When the neutral point defect V_Al in a sheet of MgAl2H8 (44-atom cell) is calculated with HSE06@PBE (remark: doubtful), the ionization energy is 6.80 eV.